| formula | system | theory | remark | standard deviation of the full EPR spectrum due to In, Ga and H hyperfine splittings [mT] | standard deviation of the complete electron paramagnetic resonance line shape from hyperfine coupling to all indium, gallium and hydrogen nuclei but the single largest contributor [mT] | spin delocalization (participation ratio, fraction of the ~170-atom cell) |
|---|---|---|---|---|---|---|
| InGaZnO4 in a low-density amorphous state at 5.53 g/cm³ | O vacancy (charge +1; the missing O was bonded to 3 In and 1 Ga; nearest metals In at 1.7 Å, Ga at 2.0 Å, In at 2.5 Å, In at 2.5 Å and Zn at 3.3 Å) | LAK on r2SCAN geometries | not checked against measurements; a learned potential made the glass; this form is never the stable one in HSE06 | 183.4 | 31.2 | 0.060 |